DFT results

Formula & Space group & Case & Theory & Distance between the Ga-As neighbours that the load stretches most (at 0% tensile strain) [Å] & Distance between the Ga-As neighbours that the load stretches most (at 1% tensile strain) [Å] & Distance between the Ga-As neighbours that the load stretches most (at 2.5% tensile strain) [Å] & Distance between the Ga-As neighbours that the load stretches most (at 5% tensile strain) [Å] & Distance between the Ga-As neighbours that the load stretches most (at 7.5% tensile strain) [Å] & Distance between the Ga-As neighbours that the load stretches most (at 10% tensile strain) [Å] \\
\hline
cubic AsGa & F-43m & under a constant hydrostatic tension of 2 GPa, in tension along [111], other stresses relaxed, stress and strain counted from the hydrostatic state & r2SCAN & 2.480 & 2.496 & 2.522 & 2.571 & 2.629 & 2.697 \\